compound & symmetry & theory & result \\
\hline
TaSbO5 & I4mm & PBEsol & volume per atom 19 Å³ per atom \\
MoCrN$_{2}$ & Pmm2, orthorhombic & MACE-MPA-0 (machine-learned potential) & G$_{VRH}$ 164.0 GPa; E$_{Hill}$ 424.8 GPa \\